Simulation summary

Task: estimate the HSE06 on r²SCAN geometries result for an O atom (bonded to 1 Ga and 2 Zn at 1.80 to 1.94 Å) in underdense amorphous InGaZnO4 of density 5.24 g/cm³ (defect-free, melt-quenched sample 8) (remark: such values missed their lab check; a learned potential made the glass).
Answer: ¹⁷O NMR quadrupolar coupling parameter C_Q 5.00 MHz